## double perovskite DySr2SbO6
r2SCAN meta-GGA results
G: 79 GPa
E-modulus: 201 GPa

## Mo6HfS14Cl12 (P-3m1)
HSE06 hybrid DFT results
computed energy band gap: 2.89 eV